DFT results

We ran GGA-PBEsol on monoclinic Ba31 N1 O31 Y1 (C2/m) and found that its K0 is 75 GPa. We ran r²SCAN+U+rVV10 on monoclinic F12 Mg1 V2 (P2_1) and found that its K0 is 21 GPa. We ran GGA-PBEsol on orthorhombic Ba1 Ir1 Si1 (Cmce) and found that its K0 is 78 GPa. When orthorhombic Ga1 Na1 O2 (Pnma) is calculated with r²SCAN+rVV10, the K0 is 85 GPa. We ran r²SCAN on rhombohedral Co3 Si5 (R-3m) and found that its K0 is 212 GPa. We ran r²SCAN on GaAl3O6 (Cm) and found that its K0 is 199 GPa. When Ni4B3 (Pnma) is calculated with r²SCAN, the K0 is 277 GPa. We ran r²SCAN on orthorhombic Ga37 Nb9 Ti9 Zn17 (Immm) and found that its K0 is 126 GPa. When PtTl (P6/mmm) is calculated with r²SCAN, the K0 is 113 GPa. When orthorhombic Ag1 Er1 Se2 (P2_12_12_1) is calculated with r²SCAN, the K0 is 59 GPa. When tetragonal Cd3 Pt5 (I4/mmm) is calculated with r²SCAN, the K0 is 186 GPa. Experimentally, Sn (β, I41/amd) has a bulk modulus of 55.081 GPa (isothermal). When tetragonal Sn (I4/mmm) is calculated with r²SCAN+rVV10, the K0 is 49 GPa.